Calculated properties

Compound; Space group; System; experiment; Functional; Remark; ΔEf [eV per atom]
ZrSeTe; -; 2D form; -; PET-OMat-S (machine-learned potential); -; -1.12
ordered Ga₀.₂Al₀.₈As₀.₈Sb₀.₂; R3m; -; -; MACE-MPA-0 (machine-learned potential); -; -0.40
intermetallic Li₂PtCd; F4̄3m; -; -; r²SCAN; -; -0.48
ordered MnGa₀.₅Al₀.₅Sn; P4mm; -; -; GGA-PBEsol; -; -0.08
MoSSe; P3m1; -; -; r2SCAN+rVV10; doubtful: it includes the strain energy of another functional's geometry; -0.63
PbSiSb₂; R3m; -; -; GGA-PBE; doubtful: it includes the strain energy of another functional's geometry; 0.22
corundum-type Mg₄Ta₂O₉; -; -; -; r²SCAN; doubtful: it includes the strain energy of another functional's geometry; -3.09
ordered Cd₀.₅Hg₀.₅ClBr; P2₁/m; -; -; PBE+D3(BJ); -; -0.92
TlP; Pm-3m; -; -; GGA-PBEsol; -; 0.52
Sc2Ge3Te6; R3m; -; -; rVV10; doubtful: it includes the strain energy of another functional's geometry; -0.55
Co4Nb2O9; P-3c1; -; -; PBE+U; -; -2.12
MoSb₂ (molybdenum antimonide); Pnnm; -; -; MACE-MPA-0 (machine-learned potential); -; 0.16
InGaAlAs3; Imm2; -; -; MS2; doubtful: it includes the strain energy of another functional's geometry; -0.38
Zr₃N₂O₃; Cmc2₁; -; -; GGA-PBEsol; doubtful: it includes the strain energy of another functional's geometry; -2.68
intermetallic Fe₆PtPd; P4/mmm; -; -; r²SCAN; doubtful: it includes the strain energy of another functional's geometry; -0.05
WMoSe4; Cc; -; -; GGA-PBE; doubtful: it includes the strain energy of another functional's geometry; -0.61
C15 MgZn2; Fd-3m; started as R32; MgZn2 (MgZn2 type (C14), P63/mmc): formation enthalpy -32.7 kJ/mol, or -0.113 eV/atom (298 K); PET-OMAD-S (machine-learned potential); -; -0.14
ordered CrSe₀.₅Te₀.₅; Amm2; -; -; r²SCAN; doubtful: it includes the strain energy of another functional's geometry; -0.44
PbGeO₄; I4₁md; -; -; GGA-PBEsol; doubtful: it includes the strain energy of another functional's geometry; -1.24
LaB6; Pm-3m; -; formation enthalpy -400.4 kJ/mol (298 K, solution calorimetry in Pt); PET-MAD-S 1.6 (machine-learned potential); -; -0.61
Pb₂HgGa₂O₆ (lead mercury gallium oxide); R3̄m; -; -; GGA-PBEsol; -; -1.08
ordered Zr₁.₅Ti₀.₅O₃Se; Pm; -; -; LDA; -; -2.96
In₅Al₂SbAs₆; Imm2; -; -; GGA-PBE; -; -0.27
PbF2; Fm-3m; started as Aea2; formation enthalpy -161.6 kcal/mol (β, 298 K); GGA-PBE; doubtful: it includes the strain energy of another functional's geometry; -2.41